First-principles data

Q: What does PET-OMat-S (machine-learned potential) give for cubic perovskite NiKF3?
A: The mean atomic volume is 13.5 Å³/atom.

Q: What does DFT-LDA give for Ga2AsBr (space group R3m) (+0.5% biaxial strain in the (0001) plane)?
A: The computed minimum direct band gap is 1.359 eV.